CaNiSi2 (P63/mmc), (11-20) surface, 5.8 Å film | DFT-r2SCAN | surface energy: 1.2 J/m2
(100) orthorhombic NaCoF3 surface (#62), 11.2 Å thin film | DFT-r2SCAN (remark: not the ground state) | surface energy: 0.6 J/m2
(0001) hexagonal Ba3IrC3N3 surface (#176), 8.6 Å thin film | DFT-HSE06 (remark: doubtful: it includes the strain energy of another functional's geometry) | surface energy: 0.6 J/m2
(0001) rhombohedral lutetium oxide surface (#167), 9.8 Å thin film | r²SCAN+SOC | surface energy: 1.8 J/m2
(110) tetragonal Sc4AgZn surface (#123), 9.2 Å thin film | PET-MAD-S 1.6 (machine-learned potential) | surface energy: 1.3 J/m2
(010) orthorhombic Fe4Ni5 surface (#71), 17.6 Å thin film | DFT-r2SCAN (remark: doubtful: a label or description may not fit the structure that was computed) | surface energy: 2.6 J/m2
(010) orthorhombic Sc6ZnAl5 surface (#65), 7.1 Å thin film | DFT (LDA) (remark: doubtful: it includes the strain energy of another functional's geometry) | surface energy: 1.6 J/m2
(110) tetragonal CaMgAu2 surface (#123), 7.2 Å thin film | DFT-r2SCAN | surface energy: 0.7 J/m2
(101) tetragonal Nb4WSi3 surface (#140), 11.2 Å thin film | DFT-r2SCAN | surface energy: 2.4 J/m2
(11-20) rhombohedral Pt2CuIn4 surface (#166), 8.6 Å thin film | DFT-r2SCAN | surface energy: 0.9 J/m2
(001) tetragonal HfTiN2 surface (#141), 6.5 Å thin film | PET-OMat-S (machine-learned potential) | surface energy: 1.1 J/m2
BaIrIn2 (Cmcm), (110) surface, 8.2 Å film | PET-MAD-S 1.6 (machine-learned potential) | surface energy: 0.9 J/m2
Ge2Bi2Se5 (Cm), (010) surface, 11.5 Å film | TM (remark: doubtful: it includes the strain energy of another functional's geometry) | surface energy: 0.2 J/m2
(110) tetragonal Hf4TiN5 surface (#87), 14.9 Å thin film | DFT-HSE06 (remark: doubtful: it includes the strain energy of another functional's geometry) | surface energy: 2.4 J/m2
(101) tetragonal Ag9Cu surface (#123), 11.3 Å thin film | PBEsol+D3(BJ) (remark: doubtful: it includes the strain energy of another functional's geometry) | surface energy: 2.0 J/m2
(11-20) rhombohedral Ga2Al3PAs4 surface (#160), 6.0 Å thin film | DFT-HSE06 | surface energy: 0.8 J/m2